Calculated properties

[DFT-HSE06] TaW3 intermetallic, slab model of the (010) surface, about 9 Å thick ({110} on the underlying cubic axes), with Mo for the outermost Ta (remark: doubtful): D(E) averaged from about 0.2 eV below to about 0.2 eV above EF = 0.544 states/eV per atom